DFT results

- ordered Mg0.75Cd0.25Te (space group P-43m), Mg-site Ru, ordered phase of the alloy: HSE (remark: spin-orbit coupling matters here, and is left out; less sure for a partly filled d or f shell; the host's gap may be too narrow) transition level ε(+1/+2) measured from the VBM 0.31 eV, transition level ε(+1/+2) measured down from the CBM 2.44 eV, transition level ε(0/+1) measured from the VBM 0.69 eV, transition level ε(0/+1) measured down from the CBM 2.06 eV, transition level ε(-1/0) measured from the VBM 1.72 eV, transition level ε(-1/0) measured down from the CBM 1.04 eV
- ordered Ge0.25Si0.75 (space group P-4m2), Ge-site Ti, ordered phase of the alloy: DD-RSH-CAM (remark: less sure for a partly filled d or f shell; this method missed its lab check) transition level ε(-1/0) measured from the VBM 0.67 eV, transition level ε(-1/0) measured down from the CBM 0.20 eV
- sapphire (Al2O3), Al-site Si, total magnetic moment 0 μB for q = +1 and 1 μB for q = 0: r²SCAN (remark: one charge is never the lowest (negative U); this method missed its lab check) transition level ε(0/+1) measured from the VBM 6.76 eV, transition level ε(0/+1) measured down from the CBM 0.39 eV
- B-Nb2O5, interstitial Cu atom: HSE (remark: a lower state may be missing; a less sure level; less sure for a partly filled d or f shell; a charge may not be stable; the carriers may be the host's own; the host's gap is unsure; this method missed its lab check) transition level ε(+3/+4) measured from the VBM 0.16 eV
- HfZrO4 (space group Pc), Sr on Hf's site, net spin 0 μB at charge 0 and 1 μB at charge -1: HISS (remark: one charge is never the lowest (negative U); this method missed its lab check) transition level ε(-1/0) measured from the VBM 1.94 eV, transition level ε(-1/0) measured down from the CBM 4.56 eV
- ordered Mg0.125Zn0.875Se (space group F-43m), Mg-site Rh, ordered phase of the alloy: r2SCAN with HSE06 band edges (remark: less sure for a partly filled d or f shell; the host's gap may be too narrow) transition level ε(0/+1) measured from the VBM 0.62 eV, transition level ε(0/+1) measured down from the CBM 1.88 eV, transition level ε(-1/0) measured from the VBM 2.14 eV, transition level ε(-1/0) measured down from the CBM 0.35 eV
- ordered Ga0.75Al0.25P (space group P-43m), Ga-site K, ordered phase of the alloy: HSE transition level ε(0/+1) measured from the VBM 0.26 eV, transition level ε(0/+1) measured down from the CBM 2.03 eV, transition level ε(-1/0) measured from the VBM 0.84 eV, transition level ε(-1/0) measured down from the CBM 1.45 eV, transition level ε(-2/-1) measured from the VBM 1.17 eV, transition level ε(-2/-1) measured down from the CBM 1.11 eV
- hafnon (HfSiO4), interstitial Ag atom: r2SCAN with HSE06 band edges (remark: a lower state may be missing; less sure for a partly filled d or f shell; the carriers may be the host's own; an unsure finite-size correction; a charge may not be stable; the host's gap may be too narrow) transition level ε(+2/+3) measured from the VBM 0.50 eV, transition level ε(+2/+3) measured down from the CBM 6.74 eV
- cubic GaSb, interstitial Ru atom: r2SCAN+rVV10 with HSE06 band edges (remark: an unsure finite-size correction; a lower state may be missing; spin-orbit coupling matters here, and is left out; less sure for a partly filled d or f shell; a charge may not be stable; the guest may have taken a host atom's site) transition level ε(+1/+2) measured from the VBM 0.06 eV, transition level ε(+1/+2) measured down from the CBM 0.82 eV
- zinc tin oxide (Zn2SnO4) (space group P4122), Sn-site Na: r2SCAN with HSE06 band edges (remark: an unsure finite-size correction; the host's gap may be too narrow; the carriers probably lie mostly on the host's atoms) transition level ε(-3/-2) measured from the VBM 2.26 eV, transition level ε(-3/-2) measured down from the CBM 1.01 eV
- 4H-SiC (space group P63mc), C-site vacancy neighboring Si-site Ga, most stable geometry for each charge state: HSE (remark: not checked against measurements) transition level ε(-1/0) measured from the VBM 2.50 eV, dε(0/-1)/dP, referenced to the VBM -3 meV/GPa, pressure coefficient of the (0/-1) transition level relative to the conduction band, as depth below the CBM 5 meV/GPa
- zinc blende GaAs (space group F-43m), Ga-site vacancy neighboring an As-on-Ga antisite defect, total magnetic moment 2 μB for q = +1 and 1 μB for q = 0: DD-r2SCAN (remark: the same atoms are lower as another defect; the spin is unsure) transition level ε(0/+1) measured from the VBM 0.14 eV, transition level ε(0/+1) measured down from the CBM 1.20 eV
- rutile (TiO2), Ti-site W, total magnetic moment 0 μB for q = +2 and 1 μB for q = +1: DD-r2SCAN (remark: depends on the cell's size) transition level ε(+1/+2) measured from the VBM 3.06 eV, transition level ε(+1/+2) measured down from the CBM 0.42 eV
- wurtzite AlN (space group P63mc), Al on N's site, net spin 2 μB at charge 0 and 1 μB at charge -1: HISS (remark: this method missed its lab check) transition level ε(-1/0) measured from the VBM 4.57 eV, transition level ε(-1/0) measured down from the CBM 2.04 eV
- cubic Sc2O3 (space group Ia-3), interstitial H atom neighboring Sc-site Zr, most stable geometry for each charge state: HSE (remark: the pair may not be bound; not checked against measurements) transition level ε(0/+2) measured from the VBM 3.46 eV, dε(+2/0)/dP, referenced to the VBM -3 meV/GPa, pressure coefficient of the (+2/0) transition level relative to the conduction band, as depth below the CBM 12 meV/GPa
- h-BN (space group P63/mmc), B on N's site, net spin 1 μB at charge +1 and 0 μB at charge 0: HSE transition level ε(0/+1) measured from the VBM 0.58 eV, transition level ε(0/+1) measured down from the CBM 4.96 eV